At the HSE06 level, Re on Hf's site in monoclinic HfO2 (space group P21/c) (net spin 0 μB at charge +3 and 1 μB at charge +2) shows a (2+/3+) charge transition level above the VBM of 1.21 eV and a (2+/3+) charge transition level below the CBM of 4.50 eV. According to DD-RSH-CAM, a Ca dopant on a C site in 4H-SiC (Wyckoff 2b site, 4-fold coordinated by Si, mean neighbour distance 1.88 Å) has a (3+/4+) charge transition level above the VBM of 0.59 eV, a (3+/4+) charge transition level below the CBM of 2.74 eV, a (2+/3+) charge transition level above the VBM of 1.12 eV, a (2+/3+) charge transition level below the CBM of 2.22 eV, a (-/0) charge transition level above the VBM of 2.64 eV and a (-/0) charge transition level below the CBM of 0.69 eV. At the r²SCAN with HSE06 band edges level, interstitial Au in rutile TiO2 (remark: a lower state may be missing; spin-orbit coupling matters here, and is left out; less sure for a partly filled d or f shell; an unsure finite-size correction; the host's gap is unsure) shows a (3+/5+) charge transition level above the VBM of 1.26 eV and a (3+/5+) charge transition level below the CBM of 2.12 eV. According to r²SCAN+rVV10 with spin–orbit coupling, Si-for-S substitution in a freestanding 2H-phase MoS2 monolayer (remark: such values missed their lab check) has a (-/0) charge transition level above the VBM of 0.78 eV, a (-/0) charge transition level below the CBM of 0.95 eV, a CTL (0/-1) w.r.t. vacuum of -5.35 eV, a (2-/-) charge transition level above the VBM of 2.38 eV, a (2-/-) charge transition level below the CBM of -0.65 eV and a CTL (-1/-2) w.r.t. vacuum of -3.75 eV. At the r²SCAN with HSE06 band edges level, an In dopant on a Si site in α-Si3N4 (Wyckoff 6c, CN = 4 (N), d_avg = 1.74 Å) (remark: an unsure finite-size correction; the carriers may be the host's own; a charge may not be stable; the host's gap may be too narrow; this method missed its lab check) shows a (3-/-) charge transition level above the VBM of 5.68 eV and a (3-/-) charge transition level below the CBM of 0.45 eV. According to G0W0@r²SCAN + r²SCAN relaxation energies, a Ge dopant on a Be site in wurtzite BeO (remark: the host's gap may be too narrow; not converged with the cell's size; not checked against measurements) has a (-/0) charge transition level above the VBM of 8.34 eV and a (2-/-) charge transition level above the VBM of 8.62 eV. According to G0W0@r²SCAN + r²SCAN relaxation energies, an Au dopant on a Zr site in orthorhombic ZrHfO4 (space group Cmmm, no. 65) (remark: spin-orbit coupling matters here, and is left out; less sure for a partly filled d or f shell; the host's gap may be too narrow; not converged with the cell's size; not checked against measurements) has a (2-/-) charge transition level above the VBM of 2.82 eV and a (3-/2-) charge transition level above the VBM of 3.19 eV. According to G0W0@r²SCAN + r²SCAN relaxation energies, a Ti dopant on a Zr site in ferroelectric orthorhombic ZrO2 (remark: less sure for a partly filled d or f shell; the host's gap may be too narrow; not converged with the cell's size; not checked against measurements) has a (-/0) charge transition level above the VBM of 3.94 eV. At the HSE06 level, a C dopant on a Si site in α-quartz SiO2 (space group P3221, no. 154) (spin-polarized, total moment 1 μB at charge state -1 and 0 μB at charge state -2) (remark: it has rearranged away from the named sites; one charge is never the lowest (negative U); the same atoms are lower as another defect) shows a (2-/-) charge transition level above the VBM of 7.35 eV and a (2-/-) charge transition level below the CBM of 0.47 eV. According to DD-r²SCAN, Rh on Ga's site in wurtzite GaN (space group P63mc) (net spin 0 μB at charge +2 and 1 μB at charge +1) has a (+/2+) charge transition level above the VBM of 1.03 eV and a (+/2+) charge transition level below the CBM of 2.66 eV. According to DD-r²SCAN, a substitutional Ag dopant in diamond cubic Si (spin-polarized, total moment 1 μB at charge state 0 and 2 μB at charge state -1) (remark: the spin is unsure) has a (-/0) charge transition level above the VBM of 0.66 eV and a (-/0) charge transition level below the CBM of 0.49 eV. Measurements on Si (Fd-3m) find a defect level above the valence band of 0.34 eV (for Ag, 300 K, acceptor) and a defect level below the conduction band of 0.54 eV (for Ag, acceptor, substitutional Ag, DLTS). According to r2SCAN, a P dopant on an O site in corundum (Al2O3) (spin-polarized, total moment 0 μB at charge state +7 and 1 μB at charge state +6) (remark: it has rearranged away from the named sites; one charge is never the lowest (negative U); the same atoms are lower as another defect; an unsure charge correction; this method missed its lab check) has a (6+/7+) charge transition level above the VBM of 2.50 eV and a (6+/7+) charge transition level below the CBM of 4.65 eV. At the DD-RSH-CAM level, interstitial N in 2H-WSe2 (remark: a lower state may be missing; this method missed its lab check) shows a (-/0) charge transition level above the VBM of 0.71 eV and a (-/0) charge transition level below the CBM of 0.79 eV. According to HSE06, a Ga antisite on the Zn site complexed with an O interstitial in monoclinic ZnGaInO4 (space group P2/m, no. 10) (ordered-cation model, ground-state structure for each q) (remark: the pair may not be bound; not checked against measurements) has a (-/+) charge transition level above the VBM of 2.11 eV, a linear pressure coefficient of ε(+1/-1) − E_VBM of -12 meV/GPa and a pressure dependence of the (+1/-1) level depth below EC, d(EC − ET)/dP of 35 meV/GPa. According to dielectric-dependent range-separated hybrid r²SCAN, an Fe atom at an interstitial site inside a suspended 2H-WS2 monolayer (remark: the same atoms are lower as another defect; one charge is never the lowest in HSE06 (negative U); such values missed their lab check) has a (0/+) charge transition level above the VBM of 1.54 eV, a (0/+) charge transition level below the CBM of 1.39 eV, a CTL (+1/0) w.r.t. vacuum of -4.89 eV, a (-/0) charge transition level above the VBM of 1.76 eV, a (-/0) charge transition level below the CBM of 1.16 eV and a CTL (0/-1) w.r.t. vacuum of -4.67 eV. At the r²SCAN with HSE06 band edges level, interstitial Fe in wurtzite AlN (space group P63mc) (remark: a lower state may be missing; less sure for a partly filled d or f shell; an unsure finite-size correction; the host's gap may be too narrow) shows a (2+/3+) charge transition level above the VBM of 0.45 eV and a (2+/3+) charge transition level below the CBM of 5.15 eV. According to r²SCAN+rVV10 on r²SCAN geometries, interstitial Mo in amorphous Si2N2O (mean of per-cell minimum-energy sites) (remark: not checked against measurements; a learned potential made the glass; the guest binds to a flaw of the glass in some cells; inside a band) has a (2+/3+) charge transition level above the VBM of -0.36 eV. According to HSE06, interstitial Ni in beta-Ga2O3 (space group C2/m, no. 12) (remark: a lower state may be missing; less sure for a partly filled d or f shell; a charge may not be stable; the carriers may be the host's own; the host's gap may be too narrow; this method missed its lab check) has a (3+/4+) charge transition level above the VBM of 0.33 eV and a (3+/4+) charge transition level below the CBM of 3.90 eV. At the HSE06 level, a Pd dopant on a B site in hexagonal BN (remark: less sure for a partly filled d or f shell; the host's gap may be too narrow) shows a (3-/2-) charge transition level above the VBM of 5.05 eV and a (3-/2-) charge transition level below the CBM of 0.46 eV. According to DD-RSH-CAM + a hydrogenic model with r²SCAN's band mass, interstitial Mg in rhombohedral GeTe (remark: a lower state may be missing; spin-orbit coupling matters here, and is left out; this method missed its lab check) has a (+/2+) charge transition level above the VBM of 0.55 eV, a (+/2+) charge transition level below the CBM of 0.00 eV, a (0/+) charge transition level above the VBM of 0.55 eV and a (0/+) charge transition level below the CBM of 0.00 eV. At the HSE06 level, Ba on Ge's site in diamond-cubic Ge (space group Fd-3m) (remark: an unsure finite-size correction; not converged with the cell's size; spin-orbit coupling matters here, and is left out; a charge may not be stable; this method missed its lab check) shows a (-/0) charge transition level above the VBM of 0.36 eV and a (-/0) charge transition level below the CBM of 0.40 eV.